{"formula": "hydroxyl-terminated α-Al₂O₃(0001) at a bridging OH coverage of 15.3 nm⁻²", "case": "Ta atom (in a molecule with no bond to the surface; bonded to 5 N) of intact adsorbed Ta(NMe2)5, at a coverage of 0.73/nm²", "xc": "HSE06 ΔSCF on r2SCAN+rVV10 geometries", "remark": "not checked against measurements; less sure for a transition metal in a compound", "Ta 4f7/2 BE shift referenced to Ta bonded to 5 N in the free pentakis(dimethylamino)tantalum molecule [eV]": -0.66}
{"formula": "the aqueous equilibrium [Sn(C2H4NO2)(H2O)2]⁺ ⇌ [Sn(C2H4NO2)(OH)(H2O)] + H⁺", "case": "ligand, in any protonation state: glycinate", "xc": "ωB97M-V/SMD//B3LYP-D4 with 12 explicit outer waters plus a DLPNO-CCSD(T) correction found without them", "remark": "the same calculation in ωB97M-V/SMD missed its lab check; the method's mean absolute error on like measurements is 1.9 log units", "−log₁₀ Ka (T = 25 °C)": 3.1}
{"formula": "bare silicon (111) in the adatom and rest-atom (2×2) reconstruction", "case": "surface Si atom (bonded to 3 Si, and to Cl of the adsorbate; 1.2 Å below the adsorbate-free surface's top heavy atom) beside reacted ZrCl4 (split into Cl3Zr (on Si) and Cl (on Si)), at a coverage of 0.65/nm²", "xc": "HSE06 ΔSCF on r2SCAN+rVV10 geometries", "remark": "its lab check passed, but had no case like this; the real surface's full reconstruction is left out; other products may be lower", "Si 2p3/2 BE (vs. E_vac of the adsorbate-free surface, one-point calibration to experiment) [eV]": 105.05, "Si 2p3/2 BE shift from the substrate signal [eV]": 0.95}
{"formula": "InGaZnO4", "sg": "P2/m", "case": "W on Ga's site, Ga and Zn ordered in rows, charge +1, spin 1, about Cs symmetry", "xc": "r2SCAN on HSE06 geometries", "total spin-up minus spin-down population of the Ga atoms [electrons]": 0.04, "total spin-up minus spin-down population of the In atoms [electrons]": 0.03, "total spin-up minus spin-down population of the O atoms [electrons]": 0.49, "total spin-up minus spin-down population of the W atoms [electrons]": 1.41, "total spin-up minus spin-down population of the Zn atoms [electrons]": 0.03}